First-principles data

Compound	Case	Method	Remark	Calculated median zone-center bandgap with tail states included [eV]
vitreous La2Hf2O7	over 5 cells of 110 atoms	r2SCAN on r2SCAN+rVV10 geometries	a learned potential made the glass	4.13